Computed values

SnHfS₂Te₂ (P3̄m1, No. 164), +2% biaxial strain parallel to (0001)
functional: rev-vdW-DF2
average volume per atom: 26.7 Å³/atom

InTi₂N (P6₃/mmc, No. 194), -1.5% biaxial strain parallel to (0001)
functional: PET-OMAD-S (machine-learned potential)
average volume per atom: 13.7 Å³/atom

Pd₃Sc₂Y (P4/mmm, No. 123)
functional: PET-OMat-S (machine-learned potential)
average volume per atom: 19.4 Å³/atom

AlPd₂Si (P2₁/c, No. 14)
functional: r2SCAN
average volume per atom: 15.0 Å³/atom

Mg3Bi2S2Cl8 (C2/m)
functional: r2SCAN+D3(BJ)
average volume per atom: 24.3 Å³/atom

Si₂CGe (Pmc2₁, No. 26)
functional: AM05
average volume per atom: 15.1 Å³/atom

In₂Au₂Co (P3m1, No. 156)
functional: OFR2
average volume per atom: 18.7 Å³/atom

LiBaP (P6₃/mmc, No. 194)
functional: PET-OMat-S (machine-learned potential)
average volume per atom: 25.8 Å³/atom

AgCuF3 (Pm-3m)
functional: PBEsol
average volume per atom: 12.3 Å³/atom

MgSnPbTe₃ (Imm2, No. 44)
functional: PBEsol
average volume per atom: 30.3 Å³/atom

W₅Ta₄ (P3̄m1, No. 164)
functional: optB88-vdW
average volume per atom: 16.8 Å³/atom

Hg₃Mg₃Se₄Te₂ (P3m1, No. 156), at 3 GPa
functional: SG4
average volume per atom: 27.8 Å³/atom